{"formula": "Sc6Te2S", "sg": "C2/m, #12", "xc": "PBEsol+SOC", "energy below which phonons contribute half of the electrical resistivity at 77 K [meV]": 14}
{"formula": "CdCl2 (cadmium dichloride)", "sg": "R-3m, #166", "xc": "HSE06", "optical permittivity ε_opt": 3.21, "refraction index": 1.79, "refractive index anisotropy (Δn)": 0.141, "below-gap reflectance": 0.080, "electronic polarizability α_e [Å³ per formula unit]": 7.49, "observed": "refractive index 1.85 (at 589 nm, middle principal value)"}
{"formula": "K2InMoF6", "sg": "Pmmn, #59", "xc": "r2SCAN+U+rVV10", "remark": "has imaginary modes; without LO-TO splitting", "highest optical phonon frequency at Γ [cm⁻¹]": 534}
{"formula": "Cs6Cr2O7", "sg": "P21/c, #14", "xc": "r2SCAN+U and HSE06", "largest ω_LO among the polar modes [cm⁻¹]": 795}
{"formula": "CaMoF6", "sg": "R-3, #148", "xc": "r2SCAN+U", "net spin moment [Bohr magnetons per atom]": 0.25}
{"formula": "Zn2Mn3O8", "sg": "C2/m, #12", "case": "evaluated at temperature T = 300 K", "xc": "r2SCAN+U", "phonon thermal conductivity (κ_ph) [W m-1 K-1]": 13, "lattice thermal conductivity κ_l in the absence of isotopic disorder [W m-1 K-1]": 13, "κ_L at 100 nm grain size [W m-1 K-1]": 7.1, "phonon thermal diffusivity D_ph [mm²/s]": 4.5, "C_V/V [MJ/(m³ K)]": 2.93, "C_v-weighted anharmonic phonon linewidth as % of frequency": 1.5}
{"formula": "tetragonal cesium hydrogen fluoride", "case": "mobile holes (h⁺)", "xc": "r2SCAN+SOC", "Seebeck coefficient S at T = 900 K and doping concentration 1e+18 cm⁻³ [uV/K]": 894, "Seebeck coefficient S at T = 900 K and doping concentration 1e+19 cm⁻³ [uV/K]": 695, "Seebeck coefficient S at T = 900 K and doping concentration 1e+20 cm⁻³ [uV/K]": 497, "Seebeck coefficient S at T = 900 K and doping concentration 1e+21 cm⁻³ [uV/K]": 301}
{"formula": "ZnBeTe2", "sg": "I-42d, #122", "case": "evaluated at temperature T = 300 K", "xc": "r2SCAN+rVV10", "cutoff frequency for 50% of the phonon heat transport in 100 nm grains [cm⁻¹]": 62, "cutoff frequency for 90% of the phonon heat transport in 100 nm grains [cm⁻¹]": 123}